DFT results

With r2SCAN, we obtain for Ag₄Au₃Ga (Immm, No. 71) an electron occupation of the 4p subshell per gallium atom of 2.5 and an occupied Ga 4p band center relative to the Fermi level of -3.72 eV.

Calculations on LaPdPtIn (P-6m2) with r2SCAN yield a real part ε_1 of the complex permittivity for 633 nm light of -3.8 and an absorptive part ε_2 of the complex permittivity for 633 nm light of 8.3.

With r2SCAN, we obtain for Na2ZnSi2S6 (Cc) an electron occupation of the 3d subshell per zinc atom of 10, a DOS-weighted average of E − E_VBM over occupied Zn 3d states of -5.72 eV, an electron occupation of the 3p subshell per silicon atom of 2.2, an electron occupation of the 3p subshell per sulfur atom of 4.8 and a DOS-weighted average of E − E_VBM over occupied S 3p states of -2.11 eV.

With r2SCAN, we obtain for Sr₂Ag₂TeSeF₂ (P4mm, No. 99) a modulus of rigidity of 26.0 GPa, a Young modulus of 67.4 GPa, a Poisson's ratio of 0.30, a crystallographic density D_x of 6.15 g/cm3, a bulk modulus of elasticity of 54.5 GPa and a universal anisotropy index A^U of 0.44.

Calculations on NbBS (R-3m) with r2SCAN+rVV10 yield an average Bader charge of Nb of 1.59 e, an average Bader charge of B of -0.79 e and an average Bader charge of S of -0.81 e.

With r2SCAN+U+rVV10, we obtain for CsTi₂Cl₇ (P2₁/m, No. 11) a bulk elastic modulus of 17 GPa.

Calculations on MgPtAl₄ (Cmcm, No. 63) with r2SCAN yield an average Bader charge of Mg of 1.58 e, an average Bader charge of Pt of -4.44 e and an average Bader charge of Al of 0.71 e.

With r2SCAN, we obtain for Y₂IrSe (R3̄m, No. 166) a ΔE_f of -1.4 eV atom⁻¹.

Calculations on Np₂O₃Cl₄ (P1̄, No. 2) with r2SCAN+rVV10 yield a shortest Np–O distance of 2.00 Å and a shortest Np–Cl distance of 2.72 Å.

Calculations on Cs₂K₄Mg₂O₅ (C2/m, No. 12) with r2SCAN yield a cesium electric field gradient (V_zz) of -8.95 ×10²¹ V/m², an asymmetry parameter of the electric field gradient at Cs of 0.38, an unsigned quadrupole coupling constant (QCC) of Cs of 0.742 MHz, a max. NQR freq. (Cs) of 0.157 MHz, a magnesium electric field gradient (V_zz) of 6.59 ×10²¹ V/m² and an asymmetry parameter of the electric field gradient at Mg of 0.16.

With r2SCAN, we obtain for Ni₇Ga (P6̄m2, No. 187) an electron occupation of the 3d subshell per nickel atom of 8.8, an occupied Ni 3d band center relative to the Fermi level of -2.20 eV, an electron occupation of the 4s subshell per gallium atom of 1.3, an occupied Ga 4s band center relative to the Fermi level of -7.89 eV, an electron occupation of the 4p subshell per gallium atom of 2.7 and an occupied Ga 4p band center relative to the Fermi level of -4.47 eV.

Calculations on chantalite (CaAl₂SiO₄(OH)₄) with r2SCAN yield an electron occupation of the 3p subshell per aluminum atom of 0.7, a DOS-weighted average of E − E_VBM over occupied Al 3p states of -4.28 eV, an electron occupation of the 1s subshell per hydrogen atom of 0.3, a DOS-weighted average of E − E_VBM over occupied H 1s states of -6.25 eV, an electron occupation of the 3p subshell per silicon atom of 0.9 and a DOS-weighted average of E − E_VBM over occupied Si 3p states of -3.68 eV.

Calculations on C₂₆H₂₈CdN₄O₈ (P1̄, No. 2) with r2SCAN+rVV10 yield an electron occupation of the 2p subshell per nitrogen atom of 3.7, a DOS-weighted average of E − E_VBM over occupied N 2p states of -5.23 eV, an electron occupation of the 1s subshell per hydrogen atom of 0.6, a DOS-weighted average of E − E_VBM over occupied H 1s states of -6.02 eV, an electron occupation of the 4d subshell per cadmium atom of 10 and a DOS-weighted average of E − E_VBM over occupied Cd 4d states of -6.42 eV.

With r2SCAN, we obtain for Sc3Cu3Zn8 (Immm) a Drude plasma frequency of 4.15 eV, a root-mean-square Fermi velocity of 4.15 ×10⁵ m/s, a ρλ of 13.1 ×10⁻¹⁶ Ω m², a minimum plasma frequency of 3.87 eV, a maximum plasma frequency of 4.63 eV and a figure of merit ρλ along the optimal transport axis of 11.4 ×10⁻¹⁶ Ω m².

Calculations on NbVNi₆ (Pmm2, No. 25) with r2SCAN yield a colour parameter L* of 83, a CIELAB a* of 0.00, a b* (CIELAB color) of -3 and a chroma (C*_ab) of 3.

With r2SCAN+rVV10, we obtain for Si₂SeS₃ (Cm, No. 8) a Pugh's ductility index (B/G) of 2.22, a longitudinal acoustic velocity of 3.20 km/s, a transverse speed of sound of 1.70 km/s, an average elastic wave velocity v_m of 1.89 km/s, a Debye characteristic temperature of 192 K and a minimal lattice thermal conductivity (k_min) of 0.42 W/m·K.

With r2SCAN, we obtain for YSc2Al (P4/mmm) a real part ε_1 of the complex permittivity for 633 nm light of -8.3 and an absorptive part ε_2 of the complex permittivity for 633 nm light of 15.

With r2SCAN+U, we obtain for Li₄PbNiO₆ (C2, No. 5) a conduction-band density-of-states effective mass of 2.0 m_e, a CB effective density of states at 300 K of 7.3e+19 per cm³, a CB1–CB2 separation of 0.34 eV, a hole mass of 2.5 m_e, a hole DOS mass m_dh of 4.5 m_e and a valence-band effective DOS at 300 K of 2.4e+20 per cm³.

Calculations on Lu₅Ge₃C (P6₃/mcm, No. 193) with r2SCAN yield an average Bader volume per Lu atom of 15.3 Å3, an average Bader volume per Ge atom of 30.5 Å3 and an average Bader volume per C atom of 16.4 Å3.

With r2SCAN+rVV10, we obtain for RbHgUCl6 (P-31c) a rubidium electric field gradient (V_zz) of 1.97 ×10²¹ V/m², an asymmetry parameter of the electric field gradient at Rb of 0.00, an unsigned quadrupole coupling constant (QCC) of Rb of 6.37 MHz, a max. NQR freq. (Rb) of 3.18 MHz, a chlorine electric field gradient (V_zz) of 4.57 ×10²¹ V/m² and an asymmetry parameter of the electric field gradient at Cl of 0.38.

Calculations on Pd₂PtAg₂Au₂ (C2/m, No. 12) with r2SCAN yield a bulk elastic modulus of 159 GPa.

With r2SCAN, we obtain for Sc₂CuAl₈ (P4/mmm, No. 123) a volume per atom of 17 Å³/atom.

Calculations on Ti₅Bi₂As₂ (Cmce, No. 64) with r2SCAN yield a volume per atom of 19 Å³/atom.

With r2SCAN, we obtain for SbO(PO4) (P212121) an electron occupation of the 5s subshell per antimony atom of 0.7, a DOS-weighted average of E − E_VBM over occupied Sb 5s states of -9.22 eV, an electron occupation of the 5p subshell per antimony atom of 1.1, a DOS-weighted average of E − E_VBM over occupied Sb 5p states of -5.90 eV, an electron occupation of the 3p subshell per phosphorus atom of 1.1 and a DOS-weighted average of E − E_VBM over occupied P 3p states of -5.49 eV.

Calculations on NaCa₂YCl₈ (P2/m, No. 10) with r2SCAN+rVV10 yield a m_e* at 18° from [101̄] of 2.1 m_e, an electron effective mass along [010] of 3.7 m_e and a m_e* at 21° from [101] of 5.5 m_e.

Calculations on BaH₂S₈ (P1̄, No. 2) with r2SCAN+rVV10 yield a conduction-band effective mass of 1.60 m_e.

Calculations on TlBaSrYCu₂O₇ (Pm, No. 6) with r2SCAN+U yield a modulus of the Cu atomic spin moment with SO coupling of 0.58 Bohr magnetons.

With r2SCAN, we obtain for AgBi2RuO6 (R3) a separation of the two highest valence bands in the VBM spin channel of 0.05 eV.

Calculations on FeRu₂Al₃ (P4/mmm, No. 123) with r2SCAN yield an ε_2^inter(0.5 eV) of 39, an ε_2^inter(0.75 eV) of 33, an ε_2^inter(1 eV) of 32, an ε_2^inter(1.25 eV) of 23, an ε_2^inter(1.5 eV) of 19 and an ε_2^inter(2 eV) of 17.

With r2SCAN+rVV10, we obtain for Cr₂ZrTe₄ (C2/m, No. 12) a chromium electric field gradient (V_zz) of 0.39 ×10²¹ V/m², an asymmetry parameter of the electric field gradient at Cr of 0.46, an unsigned quadrupole coupling constant (QCC) of Cr of 1.41 MHz, a max. NQR freq. (Cr) of 0.729 MHz, a zirconium electric field gradient (V_zz) of 2.50 ×10²¹ V/m² and an asymmetry parameter of the electric field gradient at Zr of 0.23.

Calculations on KNa₃Cu₂As₂ (Pm, No. 6) with r2SCAN yield an electron occupation of the 3p subshell per potassium atom of 6.0, a DOS-weighted average of E − E_VBM over occupied K 3p states of -14.40 eV, an electron occupation of the 3d subshell per copper atom of 9.8, a DOS-weighted average of E − E_VBM over occupied Cu 3d states of -2.22 eV, an electron occupation of the 4s subshell per arsenic atom of 1.7 and a DOS-weighted average of E − E_VBM over occupied As 4s states of -10.14 eV.

Calculations on LiHfNiGa (F4̄3m, No. 216) with r2SCAN yield a ΔE(VB1–VB2) of 0.44 eV.